First-principles data

Calculations on the O_{i}–V_{Hf} center in Al3Hf (#139) (Strukturbericht D0_22) with RPBE + defect scattering theory (remark: not checked against measurements) yield an orientationally averaged specific residual resistivity (dilute limit) of 36.6 μΩ cm per at.%.
Calculations on C at a vacancy of Cu near Cu on Al's site in Cu2Al3 (P-3m1) (replacing one 2d Al atom) with r2SCAN + defect scattering theory (remark: not checked against measurements; may depend on the cell's size) yield an orientationally averaged specific residual resistivity (dilute limit) of 38.6 μΩ cm per at.%, an a-axis residual resistivity per atomic percent in the dilute limit of 33.6 μΩ cm per at.% and a residual resistivity increase per at.% of defects along [001], dilute limit of 48.7 μΩ cm per at.%.